First-principles data

Si at the Σ7 (321)[-111] symmetric tilt grain boundary in bcc W, one solute atom per 0.94 nm² | DFT (r2SCAN) (remark: only its sign was checked against measurements) | Rice-Wang change in the work of separation per solute atom (negative if embrittling) (solute at its most stable site on either fracture surface) -0.99 eV | change in the work of separation per area (solute at its most stable site on either fracture surface) -0.17 J/m²
GaN(0001) with its top Ga layer fully capped by OH and H2O in a 3:1 ratio, F atom (in F6Mo; bonded to Mo, and to Ga of the surface; one of 2 alike) of reacted MoF6 (turned into F6MoO (with O from the slab, on Ga)), at a coverage of 0.95/nm² | r2SCAN ΔSCF on r2SCAN+rVV10 geometries (remark: its lab check passed, but had no case like this; the slab has an unscreened polarization field; the surface is metastable, as it has a lower form; the slab's own field lowers the top's lines by roughly 0.2 eV against the substrate's; other products may be lower) | core-level F 1s binding energy (from the vacuum level of the adsorbate-free surface, calibrated to one measured line) 689.97 eV
the reaction NH* → H* + N* on Pt(111) | r2SCAN+rVV10//rev-vdW-DF2 (remark: the same calculation in rev-vdW-DF2 missed its lab check) | activation barrier from the adsorbed reactant 1.35 eV
the reaction Co(CO)3(NO)(g) → Co(s) + 3 CO(g) + NO(g) | rev-vdW-DF2 (remark: this method missed its lab check, putting depositions too far uphill) | electronic reaction energy 3.87 eV | reaction free energy with each gas at 1 bar (200 °C) 1.66 eV | reaction free energy with each gas at 1 bar (300 °C) 1.24 eV | reaction free energy with each gas at 1 bar (400 °C) 0.83 eV
Ge (germanium), substitutional lithium dopant | DFT (r2SCAN) (remark: the spin is unsure) | unpaired electrons (charge -2) 1 | unpaired electrons (charge -3) 0.0 | local moment on the Li atom (charge -2, in its PAW sphere) 0.04 μB
reaction Si2H6* → 2 SiH3* on Si-terminated PtSi(011) (axes b < a < c) precovered with 15.8 Si per nm², lateral cell area: 1.58 nm² | harmonic transition-state theory on rev-vdW-DF2 (remark: this method missed its lab check on clean surfaces' barriers; the search may have missed a lower arrangement of the layer) | log10 of the forward rate constant in s⁻¹ (200 °C) 1.4 | log10 of the forward rate constant in s⁻¹ (300 °C) 3.2 | log10 of the forward rate constant in s⁻¹ (400 °C) 4.5 | log10 of the reaction probability per collision from the gas (300 °C) -8.3
4H-silicon carbide in P63mc, sulfur–nitrogen defect pair (S(C)–N(i)), 4H host, defect with charge -1 and Cs point-group symmetry | RPBE at r2SCAN's lattice | mean distance from N to 4 Si neighbours (for the defect's N) 1.786 Å
theta-alumina, aluminum monovacancy, Al site type: 4 × O at mean 1.77 Å, spin polarization 2 μB at q = +1 and 3 μB at q = 0 | DD-r2SCAN (remark: the spin is unsure; such values missed their lab check) | relaxation energy (charge +1, from the geometry of charge 0) 1.62 eV